Calculated properties

O vacancy decorated with 2 H atoms in the interfacial region of SiO2 on the polar faces of GaN, 0.7 Å into amorphous SiO2 from interface 1 (Ga face, (0001), of GaN) by HSE06 (remark: one site in one model; one charge is only metastable; the passivant doesn't stay bonded at the defect; this method missed its lab check) → +3/+2 trap level above the GaN valence band edge -0.80 eV